vdW-DF-C09 gives Br5 I1 Pb1 Sn1 Tl2 (#47) a hole effective mass (harmonic mean over directions) of 0.065 m0. GGA-PBE predicts that Pb2HfZrO6 (Fm-3m) (remark: doubtful) has a hole effective mass (harmonic mean over directions) of 1.677 m0. r²SCAN predicts that Ag1 O3 Ta1 (#167) has a hole effective mass (harmonic mean over directions) of 1.958 m0, a modulus of rigidity (Hill average) of 79.75 GPa, a Hill-averaged Young's modulus of 210.5 GPa, a Poisson's ratio (Voigt–Reuss–Hill average) of 0.320, an aggregate compressional wave velocity VP of 5.707 km/s and a shear sound speed (polycrystalline) of 2.938 km/s. r²SCAN predicts that a sheet of TiBr2 has a hole effective mass (harmonic mean over directions) of 2.175 m0. DFT-LDA gives RbO4Cl (F-43m) (remark: doubtful) a hole effective mass (harmonic mean over directions) of 2.484 m0. PBE+D3 gives thortveitite-type In2Si2O7 (uniaxially strained by +2.4% along [100], zero transverse strain) (remark: doubtful) a hole effective mass (harmonic mean over directions) of 2.536 m0. DFT-LDA gives Mg3 O8 Zn5 (#44) ((010) biaxial strain, ε = +1.5%) a hole effective mass (harmonic mean over directions) of 0.774 m0. r²SCAN predicts that HgZn5Se6 (Pm) (+2% biaxial strain in the (001) plane) has a hole effective mass (harmonic mean over directions) of 0.264 m0, an energy difference ΔE with respect to the unstrained lattice of 6.779 meV per atom and an average in-plane stress (tensile positive) of 2.330 GPa. revPBE gives C1 Ge2 O6 (#21) (remark: doubtful) a hole effective mass (harmonic mean over directions) of 3.193 m0. GGA-PBEsol gives Al2 Ga1 In1 O6 (#8) ((010) biaxial strain, ε = +4.5%) a hole effective mass (harmonic mean over directions) of 4.133 m0, an energy difference ΔE with respect to the unstrained lattice of 42.03 meV per atom and an average in-plane stress (tensile positive) of 13.37 GPa. GGA-PBEsol gives Al4 As1 P2 Sb1 (#25) (pressurized to 3 GPa) a hole effective mass (harmonic mean over directions) of 0.357 m0. rev-vdW-DF2 gives S2 Se1 Sn3 (#12) (+2% [001] uniaxial strain) (remark: doubtful: the gap is so narrow that the bands may be inverted) a hole effective mass (harmonic mean over directions) of 0.125 m0. GGA-PBE predicts that Hg1 Se4 Te1 Zn4 (#44) has a hole effective mass (harmonic mean over directions) of 0.122 m0. GFN1-xTB (tight binding) predicts that Ge1 O8 Ti3 (#8) ((100) biaxial strain, ε = -3%) (remark: doubtful) has a hole effective mass (harmonic mean over directions) of 4.614 m0. GGA-PBE predicts that O6 Pb1 Sc2 Sr1 (#155) (remark: doubtful) has a hole effective mass (harmonic mean over directions) of 1.674 m0. GGA-PBEsol gives TaNbO5 (P2/m) (remark: doubtful) a hole effective mass (harmonic mean over directions) of 5.027 m0.